Simulation summary

[r²SCAN+rVV10] SrAuSb in P-6m2: ΔEf = -0.96 eV/atom
[r²SCAN+rVV10] La1 Sb3 Te6 in P2_1/m: ΔEf = -0.55 eV/atom
[r²SCAN+rVV10] I5 Li1 Sr1 Tl2 in Cmc2_1: ΔEf = -1.27 eV/atom
[r²SCAN] Cu3 Pt2 in R-3m: ΔEf = -0.14 eV/atom
[r²SCAN+rVV10] Gd4 Se3 Sn1 in I4/mmm: ΔEf = -1.78 eV/atom
[r²SCAN] PrRhSn in P-62m: ΔEf = -0.89 eV/atom
[r²SCAN] Au2 Cu5 Ga2 in P-1: ΔEf = -0.03 eV/atom
[r²SCAN+rVV10] Ba3 Bi2 O1 in Pbam: ΔEf = -1.69 eV/atom
[r²SCAN] Bi1 Mn4 Pd15 in P4/mmm: ΔEf = -0.34 eV/atom
[r²SCAN] MgTi2 in I4/mmm: ΔEf = 0.03 eV/atom
[r²SCAN] Au6 Cu5 Zn1 in Immm: ΔEf = -0.09 eV/atom
[r²SCAN+rVV10] Pd5 Se12 Te1 in C2/m: ΔEf = -0.24 eV/atom
[r²SCAN] Ca2 Ge4 Ni3 Ru1 in P-4m2: ΔEf = -0.55 eV/atom
[r²SCAN+rVV10] Rb2LaScS4 in P2/m: ΔEf = -2.06 eV/atom
[r²SCAN] KTi2V3O12 in R-3c: ΔEf = -2.81 eV/atom
[r²SCAN+rVV10] Li4Np3Se8 in R-3m: ΔEf = -1.48 eV/atom